compound; space group; theory; remark; mixing enthalpy with respect to R-3m AgBiSe2 and R-3m AgBiS2 [meV atom⁻¹]
ordered AgBiSe0.5S1.5; R-3m; PBEsol; doubtful: the cell and its end members may not have kept one structure; 8.406